Computed values

unmodified molybdenum (110), ordered monolayer of the sulfonic acid C8H18O3S (R-SO3H → RSO3* + ½ H2, R = octyl), grafting density 4.09 molecules/nm², 2 per simulation cell by rev-vdW-DF2 (remark: this kind of calculation missed its lab check; such changes were mostly too negative) → change in work function after coating (Δφ) -2.93 eV